clean Mo(110), surface Mo atom (bonded to 10 Mo, and to N of the adsorbate; 0.1 Å above the adsorbate-free surface's top heavy atom) beside reacted N2O (split into N2 (on Mo) and O (on Mo)), adsorbed at an areal density of 0.89/nm² by r2SCAN+rVV10 (remark: other products may be lower) → shortest bond length Mo-Mo 2.63 Å, longest bond length Mo-Mo 3.21 Å, bond length Mo-N (to the adsorbate) 2.04 Å